MoAg (P21/m); DFT-PBEsol; minimum atomic pair distance r_min 2.566 Å
α-cristobalite silicon(IV) oxide, (001) slab, 8.9-Å-thick slab; DFT (LDA); CBM depth below vacuum 4.9 eV [measured: SiO2 (amorphous): electron affinity = 0.9 eV (300 K, approximate)]